half-Heusler IrMnSb, point defect V_Ir^×, simulation box of 24 atoms
functional: DFT-PBEsol
average DOS within approximately ±0.4 eV of the Fermi level: 0.480 states/eV per atom
spin polarization near the Fermi level: 30.51 %
M_tot per cell: 25.95 μ_B
maximum local spin moment: 3.521 μ_B

CuGaSeTe (No. 9)
functional: MACE-MPA-0 (machine-learned potential)
bulk modulus B0: 51 GPa

Zr2AlC MAX phase (P63/mmc), neutral Zr-on-Al antisite, 32-atom cell, from the pure elements
functional: DFT-r2SCAN
defect formation enthalpy ΔHf: 1.00 eV

NiAsP (No. 29)
functional: AM05
calculated bandgap energy: 0.00 eV

MoN (molybdenum nitride) (No. 194), point defect H_i^×, supercell size: 32 atoms, chemical potential limit: Mo-rich
functional: DFT-PBE
defect formation enthalpy ΔHf: 1.76 eV

wurtzite ZnS (No. 186), point defect V_Zn^×, supercell size: 36 atoms, chemical potential limit: Zn-rich
functional: DFT-PBE
remark: doubtful: it includes the strain energy of another functional's geometry
defect formation enthalpy ΔHf: 3.83 eV

argutite (GeO2), (101) face, d_slab = 4.8 Å
functional: DFT (LDA)
VBM depth below vacuum: 8.26 eV

Ta2PdS6 (tantalum palladium sulfide) (No. 12), 2D slab, layer count 1
functional: DFT-PBE
work function φ: 5.60 eV

Ga5P2As2Sb (No. 44), (100) face, d_slab = 6.0 Å
functional: DFT-PBEsol
surface formation energy: 0.74 J m-2

SnGeO4 (No. 113), (001) face, d_slab = 18.3 Å
functional: DFT-PBEsol
surface formation energy: 2.36 J m-2

NbAl (Cmmm), Zn substituting for Al (site 2 of 2), 5.56% Zn
functional: DFT-PBEsol
a-axis lattice constant: 3.996 Å
unit-cell edge length b: 12.85 Å
c-axis lattice parameter: 3.828 Å
doped-site bond distance d_avg, averaged over the 12 nearest neighbours: 2.855 Å
ΔV_atom/V_atom: -0.259 %

zinc-blende HgSe (No. 216), point defect As_Se, 1 out of 16
functional: DFT-r2SCAN
substitutional energy: 1.18 eV

zinc-blende InSb (No. 216), (110) face, d_slab = 13.8 Å
functional: DFT-HSE06
VBM depth below vacuum: 4.87 eV
observed: ionisation energy 4.77 eV (single crystal, (110) face, 300 K, p-type, 5e14 cm-3, photoelectric emission)

BaZrAl4Ge4 (barium zirconium aluminum germanide) (No. 10), point defect In_Ge (4-fold site), 12.5% In doping
functional: DFT-PBE
average DOS within approximately ±0.4 eV of the Fermi level: 0.392 states/eV per atom

In5GaAs6 (indium gallium arsenide) (No. 8), (010) face, d_slab = 13.0 Å
functional: DFT-PBE
surface formation energy: 0.46 J m-2

RbBr (rubidium bromide) (No. 221), (110) face, d_slab = 5.6 Å
functional: PBE+D3(BJ)
calculated smallest direct gap: 3.874 eV
observed: bulk RbBr (NaCl structure, Fm-3m): band gap 7.2 eV